compound  symmetry  case  theory  result
BaRh2Ge2  I4/mmm, No. 139  -  PBEsol  volume per atom 20.4 Å^3/atom
LiVRuSi  F-43m  -  r²SCAN  calculated density 6.30 g/cm3; energy relative to competing phases 9 meV atom⁻¹; cohesive energy per atom 4.84 eV/atom
LuScTe2  P-3m1, No. 164  spin-orbit: if heavy  the bands' velocities (r²SCAN, with PBEsol's spin-orbit correction)  r2SCAN plasma frequency 3.21 eV
Ca4Sc2Pb2CO  P4/mmm, No. 123  -  Meep, on r²SCAN  polarization extinction ratio (PER) of the wire grid at 365 nm 31.3 dB; wire-grid transmittance T at λ = 365 nm 65 %